Calculated properties

With RPBE//rev-vdW-DF2, we obtain for adsorbed HCOO on the iridium (211) surface already bearing 1.6 methylcyclopentadienyl groups per square nanometer (supercell area of 1.82 nm²) (remark: the same calculation in rev-vdW-DF2 missed its lab check on clean surfaces) a formation energy relative to H<sub>2</sub>O(g), CH<sub>4</sub>(g) and H<sub>2</sub>(g) of 1.26 eV.